First-principles data

## ZnBaP (space group C2/m, No. 12)
PBEsol+D3 results
theoretical band gap: 0.00 eV

## Cu$_{2}$Pd$_{3}$AgTa$_{2}$ (space group I4/mmm, No. 139)
EAM (force field) results
remark: doubtful: it relaxed to a cell whose proportions differ from the given one's by over 8%
bulk modulus: 135 GPa

## D88 Zr$_{5}$Si$_{3}$
HSE results
density of states within about 0.4 eV of the Fermi level: 0.372 states/eV per atom

## WNbTa$_{4}$ (space group P4/mmm, No. 123), (110) surface, t$_{film}$ = 4.6 Å
HISS+SOC results
remark: doubtful: it includes the strain energy of another functional's geometry
surface energy: 2.89 J/m²

## Al$_{4}$AsSb$_{3}$ (space group I$\bar{4}$2m, No. 121), neutral Al-site vacancy (site 2 of 2), supercell size: 32 atoms, reference: pure elements
PET-MAD-S 1.6+D3(BJ) (machine-learned potential) results
formation energy: 3.07 eV

## Hf$_{2}$As (space group P$\bar{6}$2m, No. 189)
r²SCAN results
volume: 19.0 Å³ per atom

## ZnMg$_{2}$O$_{3}$, (001)-oriented film, ~13 Å thick ({100} of the parent cubic lattice)
GGA-PBEsol results
lattice constant a: 2.994 Å
mean distance to the nearest neighbour: 2.106 Å
height between the outermost atoms: 10.58 Å

## Zr$_{5}$Se$_{4}$ (space group I4/m, No. 87), (110) surface, t$_{film}$ = 7.3 Å
GGA-PBEsol results
surface energy: 0.61 J/m²

## AcCsS$_{2}$ (space group R3m, No. 160), (11$\bar{2}$0) surface, t$_{film}$ = 8.8 Å
r2SCAN+rVV10 results
surface energy: 0.69 J/m²

## MgCd2Zn5O8 (space group Pm), neutral O interstitial, 32-atom cell
DD-r2SCANH results
theoretical widest gap near the Fermi level: 2.736 eV
theoretical gap between filled and empty levels: 2.736 eV

## NbCo2 (space group Cmcm)
GGA-PBEsol results
density of states within about 0.4 eV of the Fermi level: 1.465 states/eV per atom
spin polarisation near the Fermi level: -5.84 %
largest spin moment on one atom: 0.525 μB

## AuAgCs$_{2}$Cl$_{6}$ (space group I4/mmm, No. 139), (100) surface, t$_{film}$ = 3.6 Å
MACE-MPA-0 (machine-learned potential) results
surface energy: 0.13 J/m²

## SnGeSi$_{4}$N$_{8}$ (space group Pm, No. 6), neutral N-site vacancy (site 7 of 8), 28-atom supercell
r²SCAN results
net spin moment of the cell: 0.999 μB
largest spin moment on one atom: 0.194 μB

## RbZn4P3 (space group R-3m), S substituting for P (4-fold site), 1 in 12
r²SCAN results
substitution energy: -0.61 eV

## Ba2Zr3O8 (space group C2/m), neutral O vacancy (site 1 of 3), 26-atom cell
r²SCAN results
mean outward shift of the defect site's first shell of neighbours: 0.045 Å
largest shift of a host atom: 0.091 Å

## AuCsI$_{4}$O$_{12}$ (space group C2, No. 5), neutral O-site vacancy (site 4 of 6), supercell size: 36 atoms, reference: pure elements
MACE-MPA-0 (machine-learned potential) results
formation energy: 1.06 eV

## SnRhCoSc (space group Pmmm, No. 47)
HSE results
bulk modulus: 132 GPa

## LuCa$_{2}$SbO$_{6}$ (space group R$\bar{3}$, No. 148), (11$\bar{2}$0) surface, t$_{film}$ = 8.6 Å
r²SCAN results
surface energy: 1.37 J/m²

## Pt8CuAg3 (space group P-4m2)
HSE results
remark: doubtful
density of states within about 0.4 eV of the Fermi level: 0.261 states/eV per atom

## In$_{11}$ZnAs$_{10}$Sb$_{2}$ (space group Fmm2, No. 42)
LDA results
remark: doubtful
largest spin moment on one atom: 0.001 μB

## Pt$_{3}$S$_{2}$Se$_{2}$Te$_{2}$ (space group P3m1, No. 156), N atom occupying a S lattice site (site 2 of 2), sublattice concentration 1/8
OFR2 results
density of states within about 0.4 eV of the Fermi level: 0.278 states/eV per atom

## InPd$_{2}$O$_{4}$ (space group C2/c, No. 15), Ga atom occupying an In lattice site, sublattice concentration 1/4
HSE results
substitution energy: 0.02 eV

## Ga$_{5}$PSb$_{4}$ (space group Imm2, No. 44), (100) surface, t$_{film}$ = 4.2 Å
GGA-PBEsol results
ionization potential: 4.97 eV

## AlIn$_{4}$ScN$_{6}$ (space group C2, No. 5), neutral N-site vacancy (next to 1 Al and 3 In), supercell size: 36 atoms, reference: pure elements
HSE results
remark: doubtful: it includes the strain energy of another functional's geometry
formation energy: 2.38 eV